Simulation summary

H transfer to the surface, BH2OC(CH3)(CHC(CH3)(O))* → BHOC(CH3)(CHC(CH3)(O))* + H*, on Ir(100) by harmonic transition-state theory on r²SCAN+rVV10//rev-vdW-DF2 (remark: the same calculation in rev-vdW-DF2 missed its lab check on barriers; no saddle was found on the path) -> log10 of the backward rate constant in site⁻¹ s⁻¹ at 300 °C and unit coverages 7.6, log10 of the probability of reaction per surface impingement from the gas at 300 °C 0.0
reaction Rh(EtCp)(cod)* + O* → Rh(cod)* + cyclo[C(CH2CH3)CH(O)CHCHCH]* on Rh(100), cod: 1,5-cyclooctadiene by harmonic transition-state theory on r²SCAN+rVV10//rev-vdW-DF2 (remark: the same calculation in rev-vdW-DF2 missed its lab check on barriers; only an estimate, as no saddle converged) -> log10 of the backward rate constant in site⁻¹ s⁻¹ at 300 °C and unit coverages -8.8
the reaction HI* → H* + I* on Ru(0001) precovered with 11.8 F per nm², 1.02 nm² cell by harmonic transition-state theory on RPBE//rev-vdW-DF2 -> log10 of the backward rate constant in site⁻¹ s⁻¹ at 300 °C and unit coverages 1.0
Si3H8* + I* → SiH3SiH2SiH2* + HI* on Si-terminated NbSi2(10-12) with an I precoverage of 5.2 per nm², surface cell area 1.53 nm² by harmonic transition-state theory on optB88-vdW//rev-vdW-DF2 (remark: the same calculation in rev-vdW-DF2 missed its lab check on clean surfaces' barriers; the layer rearranges into a higher form than its reference, and a lower one may exist; the barrier may be too high, as the path starts above the reactants' lowest state; the surface itself rearranges) -> log10 of the backward rate constant in site⁻¹ s⁻¹ at 300 °C and unit coverages 1.0
SiH2I2* → SiH2I* + I* over Si-terminated Mo3Si(110) in the presence of 3.0 CO per nm², surface cell area 1.35 nm² by harmonic transition-state theory on r²SCAN+rVV10//rev-vdW-DF2 (remark: the same calculation in rev-vdW-DF2 missed its lab check on clean surfaces' barriers; an adsorbed state may be short-lived) -> log10 of the backward rate constant in site⁻¹ s⁻¹ at 300 °C and unit coverages 7.8
decomposition of adsorbed Mo(PF3)6 to adsorbed Mo(PF3)5 and adsorbed PF3 on Mo(110) with 6.8 preadsorbed O atoms per nm², surface cell area 1.75 nm² by harmonic transition-state theory on r²SCAN+rVV10//rev-vdW-DF2 (remark: the same calculation in rev-vdW-DF2 missed its lab check on clean surfaces' barriers; a bond is so stretched that an adsorbate may be little more than its pieces) -> log10 of the backward rate constant in site⁻¹ s⁻¹ at 300 °C and unit coverages -11.2
surface reaction RuH2(PF3)_ads → RuH2_ads + PF3_ads at the Al/Ru-terminated (110) surface of RuAl by harmonic transition-state theory on r²SCAN+rVV10//rev-vdW-DF2 (remark: the same calculation in rev-vdW-DF2 missed its lab check on barriers; the energy of spin polarization is rev-vdW-DF2's; the saddle has no imaginary mode on a rigid slab; the slab's lower magnetic state isn't used) -> log10 of the backward rate constant in site⁻¹ s⁻¹ at 300 °C and unit coverages 11.4
the reaction Ni(tmeda)(CH3)Cl* + H* → Ni(tmeda)Cl* + CH4* on Al-terminated Ni2Al3(10-11), tmeda: tetramethylethylenediamine by harmonic transition-state theory on optB88-vdW//rev-vdW-DF2 (remark: the same calculation in rev-vdW-DF2 missed its lab check on barriers; the barrier may be far too high, as the path may not begin at the reactant's lowest pose; only an estimate, as no saddle converged; further bonds break past the saddle) -> log10 of the backward rate constant in site⁻¹ s⁻¹ at 300 °C and unit coverages -14.1